Simulation summary

Formula	System	Theory	Remark	Energy change on adsorption of the intact molecule (negative if bound) [eV]
amorphous SiO2 with 4.1 OH/nm²	hexamethyldisilazane adsorbed, 1.45 nm² supercell	ωB97M-V//r²SCAN+rVV10	not checked against measurements; one patch of a glass that a learned potential made; the reference surface relaxed to a lower form; the slab has a lower form	-1.08
amorphous Si3N4 with 4.3×10¹⁴ cm⁻² NH2 and 4.3×10¹⁴ cm⁻² NH	MoO2Cl2 adsorbed on a full inhibitor layer of CF3COOH (bound by CF3COOH + NH2* → C2O2F3* + NH3; 3.4 per nm²), less one molecule per cell,, 1.16 nm² supercell	HSE06-D3(BJ)//r²SCAN+rVV10	not checked against measurements; one patch of a glass that a learned potential made; the slab has a lower form	-1.03
bare W(110)	pentakis(dimethylamido)tantalum adsorbed on a full inhibitor layer of bis(dimethylamino)dimethylsilane (bound by SiMe2(NMe2)2 → SiC4H12N* + C2H6N*; 1.3 per nm²), 1.48 nm² cell	rev-vdW-DF2//r²SCAN+rVV10	not checked against measurements	-0.61
bare TiN(100)	tricarbonyl(cycloheptatriene)molybdenum adsorbed on a full inhibitor layer of butylphosphonic acid (bound by BuPO3H2 → PC4H10O3* + ½ H2; 5.6 per nm²), less one molecule per cell,, 1.78 nm² cell	rev-vdW-DF2//r²SCAN+rVV10	not checked against measurements; its electronic state is in doubt	-0.48
bare Cu(111)	tetrakis(ethylmethylamido)hafnium adsorbed on a full inhibitor layer of butanethiol (bound by BuSH → C4H9S* + ½ H2; 6.1 per nm²), 1.48 nm² cell	rev-vdW-DF2//r²SCAN+rVV10	not checked against measurements	-0.53
clean (0001) facet of Ru	RuO4 adsorbed on a full inhibitor layer of ethanethiol (bound by EtSH → C2H5S* + ½ H2; 6.3 per nm²), 1.57 nm² supercell	r²SCAN+rVV10	not checked against measurements; it binds more strongly between the inhibitors; the adsorbed precursor is ionized, so this holds only at about one per cell	-1.46
amorphous HfO2 bearing 6.7 fluorine atoms per square nanometer	MoF6 adsorbed, 1.19 nm² supercell	optB88-vdW//r²SCAN+rVV10	not checked against measurements; includes a rearrangement of the surface; one patch of a glass that a learned potential made; the slab has a lower form	-1.30
clean (110) facet of Mo	(diisopropylamino)silane adsorbed on a full inhibitor layer of aniline (bound by aniline → C6H6N* + ½ H2; 2.6 per nm²), 1.54 nm² supercell	optB88-vdW//r²SCAN+rVV10	not checked against measurements	-0.73
H-terminated Si(100)-(2×1), one H per surface dimer atom	trichloro(cyclopentadienyl)hafnium adsorbed, 1.18 nm² supercell	ωB97M-V//r²SCAN+rVV10	not checked against measurements	-0.61
amorphous Al2O3 with 7.2 OH per nm², carrying the product of O-H* + MoOCl4 → O-MoOCl3* + HCl	H2 adsorbed, 1.11 nm² cell	optB88-vdW//r²SCAN+rVV10	not checked against measurements; one patch of a glass that a learned potential made; the slab has a lower form	-0.14